- 1L-HfOF2 in the NbOI2-type phase, initialized with a polar distortion and relaxed: r2SCAN+rVV10 (remark: it has no polar well; another form is lower than the polar one) cell length along the metal-oxygen chain axis 3.930 Å, repeat distance along the halogen-bridged axis 6.624 Å, metal dimerisation, long minus short metal-metal distance across the halogen bridges 0.000 Å